gas-phase dissociative ionization e⁻ + GeMe(OH)3 → Ge(OH)3 + CH3⁺ + 2 e⁻
functional: CCSD(T)//ωB97X-D3(BJ)
remark: not checked against measurements
thermodynamic threshold (T = 0 K): 13.37 eV

a C vacancy near the interface of SiO2 on 4H-SiC(11-20), 0.8 Å into the 4H-SiC from interface 2, at a site bonded to 1 O + 3 Si
functional: TASK
remark: one site in one model; the defect moves or rebonds away from this site; includes a wider rearrangement of the stack; the same calculation in HSE06 missed its lab check
defect effective U parameter centered on charge state +1: -0.12 eV
defect effective U parameter centered on charge state 0: 1.80 eV
defect effective U parameter centered on charge state -1: -0.18 eV

reaction SiClI* → SiCl* + I* on Si-terminated ZrSi2(021) (axes c < a < b)
functional: RPBE//rev-vdW-DF2
remark: not checked against measurements
reaction energy with each species adsorbed separately: -0.96 eV

low-density a-InGaZnO4 (ρ = 5.24 g/cm³), Zn atom (bonded to 3 O; to 4 O without the defect; 2.51 Å from the defect) at an O vacancy (charge 0; the missing O was bonded to 2 Ga and 2 Zn; nearest metals Ga at 1.5 Å, Ga at 1.6 Å, Zn at 2.5 Å, Zn at 3.3 Å and Zn at 3.6 Å)
functional: r²SCAN
remark: such values missed their lab check; a learned potential made the glass
C_Q(⁶⁷Zn): 53.7 MHz
electric field gradient asymmetry parameter: 0.45